DFT results

formula & symmetry & functional & remark & BaTa$_2$O$_6$–SrTa$_2$O$_6$ mixing energy (Pbam endmembers as reference) [meV/atom] \\
\hline
Ta$_4$SrBaO$_{12}$ & P2/m, #10 & MACE-MPA-0 (machine-learned potential) & doubtful: the cell and its end members may not have kept one structure & 3.722 \\